First-principles data

| Formula | Space group | System | Theory | Result |
|---|---|---|---|---|
| NaBa2CuO4 | P4/mmm | - | DFT-r2SCAN | weight fraction released as O2 in the first step 3.8 % |
| LiB2F7 | C2 | - | DFT-PBE | computed band gap E_g 8.70 eV |
| CsGeCl3 | P212121 | - | r2SCAN+rVV10 | mean atomic volume 31.2 Å^3/atom |
| AcIr2 | Fd-3m | - | DFT-r2SCAN | enthalpy of formation -0.62 eV atom⁻¹ |
| Na2CoTe2 | Ibam | - | r2SCAN+rVV10 | crystal density 4.39 g/cm3; energy relative to competing phases 63 meV/atom; atomization energy per atom 3.11 eV atom⁻¹ |
| BaPaUO6 | P4/nmm | - | r2SCAN+U | enthalpy of formation -3.68 eV atom⁻¹ |
| Ni3Pt3GeSi2 | P-62m | non-spin-polarized | DFT-r2SCAN | elastic shear modulus 56 GPa; tensile modulus 156 GPa |
| LiRh | Pm-3m | - | DFT-r2SCAN | crystal density 7.58 g/cm3; energy relative to competing phases 244 meV/atom; atomization energy per atom 3.44 eV atom⁻¹; electronic density of states at the Fermi level N(E_F) 0.89 per eV per atom |